bare alpha-Al2O3 (0001), Cl atom (bonded to Nb; Cl-Nb 2.44 Å) of intact adsorbed NbCl5, surface coverage 0.73 nm⁻² | PBEsol ΔSCF on r2SCAN+rVV10 geometries (remark: not checked against measurements; at best metastable, as a reacted form is lower; less sure, as electrons probably drifted into a level that the hole pulls down) | core-level Cl 2p3/2 binding-energy shift relative to Cl bonded to Nb in gaseous NbCl5, a mean over 5 such atoms: -2.92 eV
monoclinic HfO2 (space group P21/c), In on Hf's site next to Nb on Hf's site, charge 0 | DFT (r2SCAN) (remark: such values missed their lab check, which had only other elements) | defect-induced change in the 4f binding energy of one hafnium atom 3.2 Å from the center of the defect (initial-state model, relative to the perfect crystal): 0.06 eV | defect-induced change in the 4f binding energy of one hafnium atom 4.1 Å from the center of the defect (initial-state model, relative to the perfect crystal): -0.13 eV | defect-induced change in the 4f binding energy of one hafnium atom 4.4 Å from the center of the defect (initial-state model, relative to the perfect crystal): 0.10 eV
hexagonal TaSi2 (space group P6222), substitutional Ca on the Si site (CaSi) | PBEsol on r2SCAN geometries (remark: not checked against measurements) | defect formation energy of dissolved Ca, chemical potentials fixed by bulk Ca and bulk Si: 3.60 eV
the reaction NiCp(NO)* → Ni(NO)* + (Cp)* on Ni-terminated δ-Ni2Si(100) (axes b < a < c) precovered with 3.8 Cl per nm², 1.05 nm² cell | harmonic transition-state theory on rev-vdW-DF2 (remark: this method missed its lab check on clean surfaces' barriers; the layer rearranges into a higher form than its reference, and a lower one may exist; an adsorbate's ring lies on the surface, and has nearly left its metal; the barrier may be too high, as the path starts above the reactants' lowest state; may be too fast, as any rise to the separated fragments isn't counted) | log10(k_1/s⁻¹), forward step, T = 200 °C: 0.4 | log10(k_1/s⁻¹), forward step, T = 300 °C: 2.8 | log10(k_1/s⁻¹), forward step, T = 400 °C: 4.4
cubic AlRh (space group Pm-3m), La diffusion by exchange with a vacancy, substitutional on the Rh site, paired with V_Rh | PBEsol on r2SCAN geometries (remark: not checked against measurements; may not be converged with the cell's size; the host rearranges differently round the pair and the lone vacancy) | solute–vacancy binding energy (positive = attractive): 0.61 eV
clean TiN(100) surface, one impact of a neutral 5 eV O atom, normal incidence, impact line 1.08 Å from a top N atom and 1.12 Å from a Ti atom 0.2 Å below the top, slab at 0 K, at peak force on the projectile | RPBE on r2SCAN geometries (remark: not checked against measurements; one trajectory, not a mean) | system potential energy measured from that of the unperturbed target and the free projectile: 2.41 eV
hexagonal GeO2, K hopping between interstitial positions, path: the lowest for long-range travel along one line, charge +1 | DFT (r2SCAN) (remark: not checked against measurements) | lowest principal value of the elastic dipole difference, saddle point minus orientation-averaged ground state (positive = expansive): -6.1 eV | middle eigenvalue of ΔP = P_saddle − ⟨P_ground state⟩, with ⟨ ⟩ the average over orientations (positive for lattice expansion): 1.2 eV | maximum eigenvalue of the elastic dipole difference P_saddle − ⟨P_gs⟩, with ⟨ ⟩ the average over orientations (positive = expansive): 6.3 eV
amorphous In-Ga-Zn oxide (In:Ga:Zn = 1:3:2), O atom (bonded to 2 Ga and 1 Zn; 3.56 Å from the defect) at an O vacancy holding one H (charge -1; as H on metal; the missing O was bonded to 2 Ga and 2 Zn; nearest metals Ga at 1.8 Å, Zn at 2.2 Å, Ga at 2.4 Å, Zn at 3.3 Å and Ga at 3.6 Å) | LAK on r2SCAN geometries (remark: such values missed their lab check; a learned potential made the glass; metals trap two of the electrons, and in HSE06 such forms are almost never as stable as charge +1) | ¹⁷O quadrupole coupling constant (C_Q): -2.49 MHz
F-exchanged OH,H-co-terminated Ge(100)-(2×1) (one OH and one H per dimer, every OH on the same side of the row) with 0.8 OH per nm² converted to F, surface unit cell of 1.28 nm² | r2SCAN+rVV10 (remark: this method missed its lab check on level shifts) | highest occupied energy level in the top half of the slab with respect to vacuum: -5.31 eV | conduction band minimum of the slab's upper half relative to vacuum: -3.94 eV
amorphous NbN with one added Ga atom, initially placed in the largest voids and relaxed, averaged over sites | RPBE on r2SCAN geometries (remark: the same calculation in r2SCAN missed its lab check; a learned potential made the glass; other atoms move most in some hops; single hops understate the barrier to diffusion) | migration barrier of the lowest-energy single hop, relative to its starting site: 1.90 eV
MgO, substitutional Hg on the Mg site (HgMg), charge +1, spin 1/2, about D4h symmetry, nucleus: O with 5 Mg at 1.99 to 2.12 Å and 1 Hg at 2.29 Å, 2.29 Å from the atom with the most spin, mean of 2 alike | PBEsol on HSE06 geometries | isotropic ¹⁷O HFCC: 5.14 MHz | uniaxial hyperfine constant b of the oxygen-17 nucleus (A∥ = a + 2b): 0.95 MHz | C_Q(¹⁷O): -1.17 MHz | spin density integrated over the atom's Voronoi cell: -0.009 electrons
single Ru adatom on Au(111) with both in-plane lattice constants reduced by 1.5% | DFT-PBEsol (remark: not checked against measurements) | minimum activation energy for surface diffusion by hopping: 0.085 eV
bare Rh(111), ordered monolayer of the amine C18H39N (R-NH2 → RNH2*, R = octadecyl), 4.02 molecules per nm², 1 per cell | rev-vdW-DF2 (remark: this kind of calculation missed its lab check; such tilts were far too large) | inclination of the molecular tails to the surface normal: 47 deg
amorphous Ga-Zn mixed oxide with a molar Ga-to-Zn ratio of 1:2, Zn atom (bonded to 4 O at 1.87 to 2.20 Å), sample 6, generated by quenching, no defect introduced | r2SCAN with semicore states (remark: such values missed their lab check; a learned potential made the glass; the sign means little, as η is near 1) | electric quadrupole interaction constant C_Q(⁶⁷Zn): -41.8 MHz
GaP, interstitial Li atom (Li(i)) | HSE06 + a hydrogenic model with r2SCAN's band mass (remark: a lower state may be missing; this method missed its lab check) | (+1/0) level relative to the valence band maximum: 2.23 eV | (+1/0) level's depth below the conduction band minimum: 0.03 eV [measured: GaP (F-43m): defect level below the conduction band = 88.3 meV, or 0.0883 eV (single crystal, for Li, donor, interstitial Li, P-type (series B), low temperature, two-electron exciton luminescence), defect level below the conduction band = 88.3 meV (for Li, interstitial donor B, C3v symmetry, ionization energy, photoluminescence)]
α-cristobalite SiO2(101) with 4.9 single silanols per nm², band of the Si-O stretch of O bonded to Mo and Si (mixed with the Mo-O stretch of O bonded to Mo and Si; one mode per cell) at the reacting site after the step O-MoCl4* + H2S → O-MoCl3(SH)* + HCl (earlier: MoCl5 binds at O-H and loses Cl as HCl), 1.6 nm² cell | r2SCAN+rVV10 (remark: not checked against measurements; the product may have lower forms) | integrated IR absorption intensity per cell, polarised along the surface normal: 480 km/mol
cubic Ir (space group Fm-3m), decohesion at a (111) layer of ruthenium atoms substituting for iridium, Ru areal density 3.91 nm⁻², i.e. 1 per 4 in-plane primitive cells, uncharged cell, interlayer spacing 2.22 Å at the cut | RPBE on rescaled r2SCAN geometries (remark: not checked against measurements; may be of another magnetic state) | ideal work of separation to form two relaxed surfaces: 4.30 J m⁻²
the reaction HfHCpN* → HfCpN* + H* on Hf/N-terminated HfN(100) | optB88-vdW//rev-vdW-DF2 (remark: the same calculation in rev-vdW-DF2 missed its lab check) | E_TS − E_IS, with the adsorbed reactant as initial state: 1.28 eV
wurtzite GaN (space group P63mc), B on Ga's site next to Ca on Ga's site, charge 0, spin 1/2, about Cs symmetry, nucleus: Ca with 4 N at 2.22 to 2.29 Å, part of the defect, 3.14 Å from the atom with the most spin | r2SCAN on HSE06 geometries | ⁴³Ca quadrupolar coupling constant C_Q: -1.77 MHz | spin density integrated over the atom's Voronoi cell: 0.000 electrons
SiHI2 on the Si-terminated tetragonal MoSi2(112) surface at an initial Cl coverage of 8.1 atoms/nm², 1.24 nm² surface supercell | RPBE//rev-vdW-DF2 (remark: the same calculation in rev-vdW-DF2 missed its lab check on clean surfaces; the surface itself rearranges; the layer rearranges into a higher form than its reference, and a lower one may exist; the layer has a lower arrangement that the search missed; may include a further rebuilding of the surface) | energy of formation from HI(g), SiH4(g) and H2(g): 0.54 eV
Hf on Si's site near the interface of pseudomorphic Si0.75Ge0.25 on Si(001), 2.0 Å deep on the Si side of interface 1, 4 Si bonds at the site | DFT (r2SCAN) (remark: one site in one model; shallow levels aren't counted) | stable charge from the valence band maximum to the conduction band minimum of Si0.75Ge0.25: 0.00 e
antipolar orthorhombic (Pbca) HfO2 with Y on 12.5% of the cation sites and compensating vacancies on 3.12% of the O sites, with the dopants clustered on neighbouring sites, Hf28Y4O62 supercell, cell shape and volume relaxed to zero stress | DFT (LDA) | min(a_pc, b_pc, c_pc): 4.997 angstrom | intermediate pseudocubic lattice constant: 5.063 angstrom | pseudocubic long-axis length: 5.180 angstrom
rock-salt PbSe, substitutional Bi on the Se site (BiSe) | hybrid DFT (HSE06) | shortest Bi–Pb bond length, q = -1: 3.10 angstrom | bismuth displacement from the lattice site in the -1 charge state: 0.01 angstrom
silylation channel of the gas-phase MoBr4 + SiH2Cl2 reaction leading to Mo(SiHCl2)Br3 + HBr | ωB97M-V//ωB97X-D3(BJ) (remark: not checked against measurements) | 298 K reaction enthalpy: 78.5 kJ/mol | ΔG_rxn (100 °C, 1 bar): 81.3 kJ/mol | ΔG_rxn (200 °C, 1 bar): 82.6 kJ/mol | ΔG_rxn (300 °C, 1 bar): 83.7 kJ/mol | ΔG_rxn (400 °C, 1 bar): 84.9 kJ/mol
Al(CH3)3I(ads) → Al(CH3)3(ads) + I(ads) on Al/Cu-terminated θ-CuAl2(101) | RPBE//rev-vdW-DF2 (remark: only an estimate, as no saddle converged) | E_TS − E_IS, with the adsorbed reactant as initial state: 0.06 eV
trigonal V2N (space group P-31m), interstitial Rh atom (Rh(i)) | DFT (r2SCAN) (remark: not checked against measurements) | solution energy of Rh relative to bulk Rh: 4.41 eV
Ru(CO)2(ads) on N-precovered Ru(0001) with an N areal density of 3.9 × 10^14 cm⁻², 1.02 nm² surface supercell | rev-vdW-DF2 (remark: this method missed its lab check on clean surfaces; a ligand is bound by another atom than usual; the search may have missed a lower arrangement of the layer) | weakening of adsorption relative to the clean surface (positive if weaker): 0.52 eV
β-ZrF4(100) with one added ZrF4 unit, ligand transfer F* + AlCl(CH3)2 → Cl* + AlF(CH3)2, which hands Cl to the added Zr atom (originally bonded to 6 F; already with 1 Cl in place of as many F), 1.54 nm² cell | transition-state theory on HSE06-D3(BJ)//r2SCAN+rVV10 (remark: r2SCAN+rVV10 missed its lab check on barriers; a lower path may exist; the products lie above the transition state) | log10 of the rate per empty site in s⁻¹ for gas-phase reactant at 1 Torr crossing the barrier at 350 °C: 4.1 | base-10 logarithm of the forward rate constant in s⁻¹ at 150 °C, with the adsorbed state as the initial state: 1.9 | base-10 logarithm of the forward rate constant in s⁻¹ at 250 °C, with the adsorbed state as the initial state: 3.9 | base-10 logarithm of the forward rate constant in s⁻¹ at 350 °C, with the adsorbed state as the initial state: 5.4
amorphous In-Ga mixed oxide with a molar In-to-Ga ratio of 1:1, Ga atom (bonded to 5 O at 1.84 to 2.05 Å), sample 6, generated by quenching, no defect introduced | LAK on r2SCAN geometries (remark: such values missed their lab check; a learned potential made the glass) | ⁷¹Ga quadrupolar coupling constant C_Q: 11.0 MHz
reaction Al(dmap)Cl* → Al(dmap)* + Cl* on Al-terminated NiAl(100), dmap: 1-dimethylamino-2-propoxide | harmonic transition-state theory on optB88-vdW//rev-vdW-DF2 (remark: the same calculation in rev-vdW-DF2 missed its lab check on barriers) | log10(k_1/s⁻¹), forward step, T = 200 °C: 11.7 | log10(k_1/s⁻¹), forward step, T = 300 °C: 11.8 | log10(k_1/s⁻¹), forward step, T = 400 °C: 12.0 | common logarithm of the rate constant of the back reaction in s⁻¹ per site, at 300 °C and unit coverages: 10.3
hydroxylated wurtzite ZnO(0001) with 5.6 bridging OH/nm², reaction O-ZnMe* + H2O → O-Zn(OH)* + CH4 (co-reactant's ligand exchange; following O-H* + ZnMe2 → O-ZnMe* + CH4; the grafted Zn is bonded to one O and one OH of the surface), surface cell area 1.08 nm² | transition-state theory on RPBE//r2SCAN+rVV10 (remark: r2SCAN+rVV10 missed its lab check on barriers; a lower path may exist; the barrier may be largely the molecule's release from another site; the polar slab has an unscreened field) | base-10 logarithm of the per-site rate (s⁻¹, per free site) of barrier crossing from the gas at 1 Torr and 200 °C: -7.2 | base-10 logarithm of the per-site rate (s⁻¹, per free site) of barrier crossing from the gas at 1 Torr and 300 °C: -5.8 | base-10 logarithm of the per-site rate (s⁻¹, per free site) of barrier crossing from the gas at 1 Torr and 400 °C: -4.7 | base-10 logarithm of the rate constant (s⁻¹) at 100 °C, with the adsorbed state as the initial state: -4.9 | base-10 logarithm of the rate constant (s⁻¹) at 200 °C, with the adsorbed state as the initial state: -1.2 | base-10 logarithm of the rate constant (s⁻¹) at 300 °C, with the adsorbed state as the initial state: 1.3
the gas-phase ligand exchange SiHF3 + AlH3 → SiH2F2 + AlH2F | ωB97M-V//ωB97X-D3(BJ) (remark: not checked against measurements) | ΔH‡ (298 K, singlet path, vs. separated reactants): -2.3 kJ/mol